Si(100)-2×1 fully covered by H-Si-Si-H dimers, one impact of a neutral 25 eV He atom, incident along the normal, on a line that passes 1.92 Å from Si 1.2 Å below the top and 0.14 Å from Si 2.5 Å below the top, slab at 0 K by r2SCAN molecular dynamics (remark: not checked against measurements; the pseudopotentials make the closest collision's repulsion too low; a longer run might end differently; one trajectory, not a mean) → number of the slab's bonds left broken 0.00
bare W(100), one impact of a neutral 8 eV He atom, incident along the normal, on a line that passes 0.90 Å from W at the top and 1.31 Å from W 1.5 Å below the top, slab at 0 K by r2SCAN molecular dynamics (remark: not checked against measurements; one trajectory, not a mean) → number of the slab's bonds left broken 0.00